the gas-phase reaction WOF4(PMe3) → WOF4 + PMe3 was studied in PBE0-D3(BJ), where its r(W-P), leaving ligand, reactant geometry equals 2.813 Å, its total Mayer-Wiberg bond order to the leaving ligand equals 0.30, its k_rel (relaxed force constant) of the bond undergoing dissociation equals 69 N/m, its q_Bader(LG), reactant (LG = leaving group) equals 0.19 e and its vertical electronic dissociation energy (unrelaxed fragments) equals 130 kJ mol⁻¹.
the electron-impact fragmentation of ReO2(NH2) gas into the cation ReO(NH2)⁺ and the atomic anion O⁻ was studied in r2SCAN-D4//ωB97X-D3(BJ) (remark: not checked against measurements), where its minimum energy thermochemically required for the reaction at 0 K equals 13.77 eV.
The reaction O-H* + Mo(cht)(CO)3 → O-Mo(CO)3(cht·H)* (Mo(cht)(CO)3 = tricarbonyl(cycloheptatriene)molybdenum) at a full inhibitor layer of bis(dimethylamino)dimethylsilane (bound by SiMe2(NMe2)2 + H* → SiC4H12N* + C2H7N; 2.1 per nm²), less one molecule per cell, on amorphous SiO2 with 4.1 OH per nm² (1.45 nm² cell, gas at 10 Pa) was studied in transition-state theory on rev-vdW-DF2//r2SCAN+rVV10 (remark: not checked against measurements; a lower path may exist; one patch of a glass that a learned potential made; the reference layer relaxed to a lower form; the slab has a lower form; with estimated vibrations), where its Arrhenius activation energy referenced to the adsorbed state at 250 °C equals 1.48 eV, its log10 of the rate constant from the adsorbed state in s⁻¹ at 250 °C equals -1.7, its log10 kr (reverse reaction, kr in s⁻¹) at 250 °C equals 5.5 and its base-10 logarithm of the per-site forward rate in s⁻¹ at 250 °C, assuming no reverse reaction equals -9.6.
Within rev-vdW-DF2//r2SCAN+rVV10, the reaction O-H* + MoOF4 → O-MoOF3* + HF at a full inhibitor layer of aniline (bound by aniline + OH* → C6H6N* + H2O; 4.5 per nm²), less one molecule per cell, on amorphous Al2O3 with 7.2 OH/nm² (surface cell area 1.11 nm²) (remark: not checked against measurements; one patch of a glass that a learned potential made; other bonds change too; the slab has a lower form) is found to have a reaction energy including product desorption, relative to the separated reactants of -0.23 eV.
Within r2SCAN-D4//ωB97X-D3(BJ), dissociative electron capture by gaseous GeH3I to give GeH3 + I⁻ (remark: not checked against measurements) is found to have a minimum energy thermochemically required for the reaction at 0 K of -0.22 eV.
CHNH2(ads) → CHNH(ads) + H(ads) on CoAl(110) with mixed Al/Co termination was studied in r2SCAN+rVV10//rev-vdW-DF2 (remark: not checked against measurements; the slab's lower magnetic state isn't used), where its reaction energy for separately adsorbed reactants and products equals -1.04 eV.
polar orthorhombic (Pca21) Hf0.5Zr0.5O2 with Ce on 12.5% of the cation sites (fully relaxed at zero stress, one Hf14Zr14Ce4O64 special quasirandom structure, uniform switching path that exchanges the polar and spacer layers) was studied in PBEsol (remark: not checked against measurements; another path to the same state is lower), where its polarization switching barrier equals 84.1 meV per formula unit.
Within r2SCAN on r2SCAN+rVV10 geometries, a C atom (in C3H7Cl2Si; bonded to 3 H and C) of reacted Si(nPr)Cl3 (split into C3H7Cl2Si (on O) and Cl (on Hf)) on amorphous HfO2 with 6.7 OH groups/nm² (adsorbed at an areal density of 0.84/nm²) (remark: one small patch, and a learned potential made the glass; other products may be lower) is found to have a ground-state Bader charge of C of -0.03 e, a QTAIM charge of C in the presence of the core hole, including the hole's charge of -1.09 e and a screening electrons gained by the adsorbate with the core hole (Bader count, which overstates charge transfer) of 0.10.
oxygen vacancy in amorphous gallium–zinc oxide (Ga:Zn atomic ratio 2:1) (number of atoms: 168, sample index: 4) was studied in r²SCAN (remark: a learned potential made the glass; not checked against measurements), where its mean energy over all O sites relative to the most stable form found, charge +2, each only locally relaxed equals 1.86 eV and its site-to-site standard deviation of the energy across all O sites, charge state +2, local relaxation only equals 0.83 eV.
Within ωB97X-D3(BJ), gaseous Ge(vinyl)2 (name: divinylgermanium) is found to have a ZPVE of 2.289 eV.
Si3H8(a) + Cl(a) → SiH3SiH2SiH2(a) + HCl(a) on TaSi2(10-12) (Si-terminated) was studied in rev-vdW-DF2 (remark: not checked against measurements), where its reaction energy for separately adsorbed reactants and products equals 0.46 eV.
Within PBEsol ΔSCF on r2SCAN+rVV10 geometries, a Zr atom (bonded to 4 N, and to O of the surface) of intact adsorbed Zr(NMe2)4 on amorphous InGaZnO4 with 6.9 OH per nm² (coverage 0.86 per nm²) (remark: not checked against measurements; one small patch, and a learned potential made the glass; the surface is metastable, as it has a lower form; at best metastable, as a reacted form is lower; less sure for a transition metal in a compound) is found to have a core-level Zr 3d5/2 binding-energy shift (relative to Zr bonded to 4 N in gaseous Zr(NMe2)4) of 0.15 eV.